Calculated properties

When Rh2Co (space group Cm, No. 8) is calculated with r2SCAN, the shear modulus G is 111 GPa, the Young's modulus E is 289 GPa, the Poisson ratio is 0.30, the density is 11.2 g cm⁻³, the inverse volume compressibility is 242 GPa and the elastic anisotropy (universal index) is 0.10.
When Pt6Ni2Nb (space group C2/m, No. 12) is calculated with r2SCAN, the shear modulus G is 90.6 GPa, the Young's modulus E is 242 GPa, the Poisson ratio is 0.33, the density is 17.5 g cm⁻³, the inverse volume compressibility is 244 GPa and the elastic anisotropy (universal index) is 0.47.
When K2(HCO3)F·H2O (space group P21/m, No. 11) is calculated with r2SCAN, the shear modulus G is 7.8 GPa, the Young's modulus E is 21.5 GPa, the Poisson ratio is 0.37, the density is 2.10 g cm⁻³, the inverse volume compressibility is 27.5 GPa and the elastic anisotropy (universal index) is 6.3.
We ran r2SCAN on KHf2As3O12 (space group R-3c, No. 167) and found that its shear modulus G is 41.2 GPa, its Young's modulus E is 109 GPa, its Poisson ratio is 0.33, its density is 4.65 g cm⁻³, its inverse volume compressibility is 106 GPa and its elastic anisotropy (universal index) is 0.78.
When Ge2MoF8 (space group P-1, No. 2) is calculated with r2SCAN+U+rVV10, the shear modulus G is 13.1 GPa, the Young's modulus E is 33.2 GPa, the Poisson ratio is 0.26, the density is 4.19 g cm⁻³, the inverse volume compressibility is 21.9 GPa and the elastic anisotropy (universal index) is 1.5.
When BaSr5Ga4 (space group C2/m) is calculated with r2SCAN, the shear modulus G is 12.1 GPa, the Young's modulus E is 30.9 GPa, the Poisson ratio is 0.28, the density is 3.94 g cm⁻³, the inverse volume compressibility is 23.7 GPa and the elastic anisotropy (universal index) is 0.48.
When Pd8AuIn2 (space group C2/m) is calculated with r2SCAN, the shear modulus G is 47.1 GPa, the Young's modulus E is 129 GPa, the Poisson ratio is 0.37, the density is 12.1 g cm⁻³, the inverse volume compressibility is 159 GPa and the elastic anisotropy (universal index) is 1.0.
We ran r2SCAN on Au5Rb (space group P6/mmm, No. 191) and found that its shear modulus G is 27.3 GPa, its Young's modulus E is 74.1 GPa, its Poisson ratio is 0.36, its density is 13.5 g cm⁻³, its inverse volume compressibility is 79.2 GPa and its elastic anisotropy (universal index) is 0.57.
When InAuAs2 (space group C2/m, No. 12) is calculated with r2SCAN, the shear modulus G is 28.9 GPa, the Young's modulus E is 74.6 GPa, the Poisson ratio is 0.29, the density is 8.57 g cm⁻³, the inverse volume compressibility is 55.5 GPa and the elastic anisotropy (universal index) is 1.6.
When Sc2NiPtSb2 (space group Pm) is calculated with r2SCAN, the shear modulus G is 65.2 GPa, the Young's modulus E is 165 GPa, the Poisson ratio is 0.27, the density is 8.09 g cm⁻³, the inverse volume compressibility is 117 GPa and the elastic anisotropy (universal index) is 0.02.
When Lu2BaK7B15O30 (space group R32, No. 155) is calculated with r2SCAN, the shear modulus G is 15.6 GPa, the Young's modulus E is 43.1 GPa, the Poisson ratio is 0.38, the density is 3.07 g cm⁻³, the inverse volume compressibility is 58.5 GPa and the elastic anisotropy (universal index) is 13.
We ran r2SCAN+rVV10 on Ba7InSb2O2 (space group I4/mmm) and found that its shear modulus G is 21.1 GPa, its Young's modulus E is 53.4 GPa, its Poisson ratio is 0.26, its density is 5.38 g cm⁻³, its inverse volume compressibility is 37.3 GPa and its elastic anisotropy (universal index) is 0.05.